{"formula": "CsCu3S2", "sg": "P-3m1, trigonal", "xc": "DFT-r2SCAN", "formation enthalpy [eV per atom]": -0.6}
{"formula": "Ra2Sn", "sg": "Pnma, orthorhombic", "xc": "DFT-r2SCAN", "formation enthalpy [eV per atom]": -0.6}
{"formula": "Na8Tl7Ni8GeF48", "sg": "C2, monoclinic", "xc": "DFT-HSE06", "formation enthalpy [eV per atom]": -2.3}
{"formula": "ScHf5N5", "sg": "C2/m, monoclinic", "xc": "DFT (LDA)", "formation enthalpy [eV per atom]": -2.0}
{"formula": "Sc5SbSe5", "sg": "C2/m", "xc": "r2SCAN+rVV10", "formation enthalpy [eV per atom]": -1.8}
{"formula": "MgZr2Cu", "sg": "P4mm", "xc": "DFT-r2SCAN", "formation enthalpy [eV per atom]": -0.1}
{"formula": "Cu2HgSiSe2S2", "sg": "C2, monoclinic", "xc": "r2SCAN+rVV10", "formation enthalpy [eV per atom]": -0.4}
{"formula": "LuWN3", "sg": "R3c, rhombohedral", "xc": "DFT-r2SCAN", "formation enthalpy [eV per atom]": -1.1}
{"formula": "Cu72AgSi23", "sg": "P-6m2, hexagonal", "xc": "DFT-PBEsol", "formation enthalpy [eV per atom]": -0.1}
{"formula": "Co2Si3", "sg": "P63cm, hexagonal", "case": "nonmagnetic calculation", "xc": "DFT-r2SCAN", "formation enthalpy [eV per atom]": -0.3}
{"formula": "Ti2Rh6B", "sg": "Fm-3m, cubic", "xc": "DFT-r2SCAN", "formation enthalpy [eV per atom]": -0.7}
{"formula": "Cs2CoO3", "sg": "Cmce", "xc": "r2SCAN+U", "formation enthalpy [eV per atom]": -1.4}
{"formula": "ZnVO(PO4)", "sg": "C2/c", "xc": "r2SCAN+U", "formation enthalpy [eV per atom]": -2.4}
{"formula": "ZrZnAl2", "sg": "P4/mmm, tetragonal", "xc": "r2SCAN+rVV10", "formation enthalpy [eV per atom]": -0.5}
{"formula": "Pd5InSe", "sg": "P4/mmm, tetragonal", "xc": "DFT-r2SCAN", "formation enthalpy [eV per atom]": -0.4}
{"formula": "ordered CdTe0.2S0.8", "sg": "R3m, rhombohedral", "xc": "r2SCAN+rVV10", "formation enthalpy [eV per atom]": -0.7}
{"formula": "Y2Zn16In", "sg": "R3m, rhombohedral", "xc": "DFT-r2SCAN", "formation enthalpy [eV per atom]": -0.3}
{"formula": "Ca4Bi6O13", "sg": "Amm2, orthorhombic", "xc": "DFT-HSE06", "formation enthalpy [eV per atom]": -1.8}
{"formula": "hafnium carbodiimide", "sg": "Pbcn, orthorhombic", "xc": "r2SCAN+rVV10", "formation enthalpy [eV per atom]": -0.6}
{"formula": "Li3Ir2Al3", "sg": "R3m, rhombohedral", "xc": "DFT-r2SCAN", "formation enthalpy [eV per atom]": -0.7}
{"formula": "Mg56Si7CN48", "sg": "F222, orthorhombic", "xc": "DFT-r2SCAN", "formation enthalpy [eV per atom]": -0.9}
{"formula": "K2CdO2", "sg": "Pbcn, orthorhombic", "xc": "r2SCAN+rVV10", "formation enthalpy [eV per atom]": -1.3}
{"formula": "Sr3Ga3SbSi2O14", "sg": "P321, trigonal", "xc": "DFT-r2SCAN", "formation enthalpy [eV per atom]": -2.7}
{"formula": "SrRhSi2", "sg": "Cmcm, orthorhombic", "xc": "DFT-r2SCAN", "formation enthalpy [eV per atom]": -0.7}
{"formula": "inverse spinel Mg2TiO4", "sg": "Imma", "xc": "DFT-r2SCAN", "formation enthalpy [eV per atom]": -3.1, "measured": "Mg2TiO4 (Fd-3m): formation enthalpy -2164 kJ/mol (298 K)"}
{"formula": "Cu2SnTeSe2", "sg": "Imm2", "xc": "DFT-r2SCAN", "formation enthalpy [eV per atom]": -0.3}
{"formula": "Li2Ga7", "sg": "R3m, rhombohedral", "xc": "DFT-r2SCAN", "formation enthalpy [eV per atom]": -0.2}
{"formula": "NaFe6Ge6", "sg": "Immm", "xc": "DFT-r2SCAN", "formation enthalpy [eV per atom]": -0.1}
{"formula": "RuCuBe2", "sg": "P4/mmm, tetragonal", "xc": "DFT-r2SCAN", "formation enthalpy [eV per atom]": -0.3}
{"formula": "Sc5Hf3N8", "sg": "R-3m", "xc": "DFT-PBEsol", "formation enthalpy [eV per atom]": -2.1}
{"formula": "Re7Co3", "sg": "P21", "xc": "DFT-r2SCAN", "formation enthalpy [eV per atom]": 0.1}
{"formula": "Tl7CuS8O24F8", "sg": "Cm, monoclinic", "xc": "DFT-HSE06", "formation enthalpy [eV per atom]": -1.5}